DFT results

- rhombohedral Cd₅SeTe₄ in No. 160, +1.6% biaxial strain in the (0001) plane: DFT (PBE) volume 35.9 Å³/atom
- trigonal GeBi₃SbTe₇ in No. 156, at 2 GPa: rev-vdW-DF2 lattice constant a 4.308 Å, lattice constant c 23.41 Å, density 7.570 g/cm³, mean distance to the nearest neighbour 3.037 Å, shortest distance from Sb to its first shell of neighbours 3.003 Å, longest distance from Sb to its first shell of neighbours 3.166 Å